Calculated properties

crystal  space group  theory  states at the Fermi level per eV per atom of its element (Fe 3d)  states at the Fermi level per eV per atom of its element (Ni 3d)  states at the Fermi level per eV per atom of its element (Cu 3d)
Fe2Ni5Cu  I4/mmm  DFT-r2SCAN  0.39  0.40  0.16